First-principles data

DFT-r2SCAN predicts that Al3Sc (L12, Cu3Au structure type), Σ5 (310)[001] symmetric tilt GB, W on Al site (Al-site substitution at the loosest site, GB area per solute 1.06 nm²) (remark: not checked against measurements) has a segregation energy relative to a substitutional site in bulk Al3Sc (negative = favorable segregation) of 0.25 eV.